formula & space group & method & result \\
\hline
Cu$_{4}$LaSb$_{3}$ & P4/mmm, #123 & DFT-r2SCAN & La 5d orbital occupancy per atom 2.2; lanthanum 5d band centre (filled states only, Fermi level at zero) -2.96 eV; La 4f orbital occupancy per atom 0.2; lanthanum 4f band centre (filled states only, Fermi level at zero) -1.55 eV; Cu 3d orbital occupancy per atom 9.8; copper 3d band centre (filled states only, Fermi level at zero) -3.46 eV \\
scandium nickel borocarbide (ScNi$_{2}$B$_{2}$C) & I4/mmm, #139 & DFT-r2SCAN & C 2p orbital occupancy per atom 3.5; carbon 2p band centre (filled states only, Fermi level at zero) -5.28 eV \\
GaMnSe$_{4}$Tl$_{2}$ & I$\bar{4}$, #82 & r2SCAN+rVV10 & Tl 6s orbital occupancy per atom 1.9; VBM-referenced center of mass of the occupied Tl 6s partial DOS -4.29 eV; Tl 6p orbital occupancy per atom 1.0; Mn 3d orbital occupancy per atom 5.3; VBM-referenced center of mass of the occupied Mn 3d partial DOS -2.97 eV; Ga 4s orbital occupancy per atom 1.0 \\
Bi3Te4 & R-3m & r2SCAN+rVV10 & Bi 6s orbital occupancy per atom 2.0; bismuth 6s band centre (filled states only, Fermi level at zero) -11.59 eV; Bi 6p orbital occupancy per atom 2.7; Te 5s orbital occupancy per atom 1.9; tellurium 5s band centre (filled states only, Fermi level at zero) -11.69 eV; Te 5p orbital occupancy per atom 4.3 \\
Ba2ZnIn7 & P-4m2 & DFT-r2SCAN & Ba 5p orbital occupancy per atom 6.0; barium 5p band centre (filled states only, Fermi level at zero) -14.11 eV; Zn 3d orbital occupancy per atom 10; zinc 3d band centre (filled states only, Fermi level at zero) -7.33 eV; In 5s orbital occupancy per atom 1.2; indium 5s band centre (filled states only, Fermi level at zero) -5.72 eV \\
IrNbPtRh & Pmmm, #47 & DFT-r2SCAN & Pt 5d orbital occupancy per atom 8.8; platinum 5d band centre (filled states only, Fermi level at zero) -4.44 eV \\
ZrFe4Cu & F-43m & DFT-r2SCAN & Zr 4d orbital occupancy per atom 3.3; zirconium 4d band centre (filled states only, Fermi level at zero) -2.43 eV; Fe 3d orbital occupancy per atom 6.8; iron 3d band centre (filled states only, Fermi level at zero) -2.54 eV; Cu 3d orbital occupancy per atom 9.7; copper 3d band centre (filled states only, Fermi level at zero) -3.02 eV \\
Ni$_{7}$Ti$_{3}$ & P$\bar{1}$, #2 & DFT-r2SCAN & Ti 3d orbital occupancy per atom 2.9; titanium 3d band centre (filled states only, Fermi level at zero) -2.52 eV; Ni 3d orbital occupancy per atom 8.8; nickel 3d band centre (filled states only, Fermi level at zero) -2.26 eV \\